- monoclinic LaY2AlC (P2/m, No. 10), Zr substitutional on La, substituted fraction x = 1/6: PBEsol density of states within about 0.4 eV of the Fermi level 0.528 states/eV per atom
- α-ZrNCl, 2D sheet, 3-layer slab: LDA electron affinity 4.96 eV
- ScGa3Al3N7 (Cm), C substituting for N (site 3 of 7), 1 in 21: r2SCAN+D3(BJ) calculated widest gap near the Fermi level 2.045 eV, calculated gap between filled and empty levels 0.825 eV
- cubic Mg3Ga (Pm-3m, No. 221): LDA calculated band gap 0.00 eV